Simulation summary

HSE06 on r2SCAN+rVV10 geometries gives a freestanding (101)-oriented HfO2 thin film 8 cation layers thick, cut from the ferroelectric orthorhombic Pca2_1 phase (polar axis ∥ c, 1 O_ads (peroxide)/36 Å² on each face) (remark: not checked against measurements; it may have no barrier to the lower form; only metastable) a vacuum level (VL) offset of the +P face with respect to the −P face of -3.12 eV.

r2SCAN+rVV10 gives an isolated GaN(0001) slab of 6 cation planes built from the P6_3mc wurtzite phase (cell: 2×2, cell area: 35 Å², adsorbates per cell: 2 × (F⁻ on positive face + H⁺ on negative face)) (remark: not checked against measurements; unsure, as the film's gap is nearly or fully closed in r2SCAN+rVV10; sensitive to the arrangement of H) a vacuum level (VL) offset of the +P face with respect to the −P face of -0.89 eV.